First-principles data

At the rev-vdW-DF2//r2SCAN+rVV10 level, the reaction Hf* + 4 HCOOH(g) → Hf vacancy holding 4 H + Hf(HCOO)4(g) at a top Hf atom (originally bonded to 5 O) on amorphous HfO2 with an unpassivated surface (lateral cell area of 1.19 nm²) (remark: r2SCAN+rVV10 missed its lab check on which materials etch; one patch of a glass that a learned potential made) shows a net reaction energy per atom removed of -2.82 eV. At the ωB97M-V//r2SCAN+rVV10 level, the reaction Hf* + 4 F* + 3 SiI4(g) → Hf vacancy + HfFI3(g) + 3 SiFI3(g) at a top Hf atom (originally bonded to 6 F) on HfF4(100) (lateral cell area of 1.52 nm²) (remark: r2SCAN+rVV10 missed its lab check on which materials etch) shows a net reaction energy per atom removed of 2.97 eV.